DFT results

crystal  symmetry  system  method  onset of strong absorption (10 per μm) [eV]  reflectance at 589 nm [%]  refractive index at 589 nm  extinction coefficient at 589 nm  refractive index at 193 nm  extinction coefficient at 193 nm
cubic Rb<sub>2</sub>KYF<sub>6</sub>  Fm-3m  -  DFT (PBEsol)  7.734  3.774  1.482  0.000  1.677  0.047
hexagonal MgCdZnSe<sub>3</sub>  P6<sub>3</sub>mc  pressurized to 1.5 GPa  evGW0@r2SCAN  3.904  16.79  2.389  0.000  2.504  1.474
monoclinic Si<sub>2</sub>C<sub>3</sub>  C2/m  -  hybrid DFT (HSE06)  3.423  25.83  3.067  0.000  3.179  1.662
stannite-type Cu<sub>2</sub>HgSnS<sub>4</sub>  -  pressurized to 8 GPa  hybrid DFT (HSE06)  2.095  27.52  3.127  0.473  2.489  1.747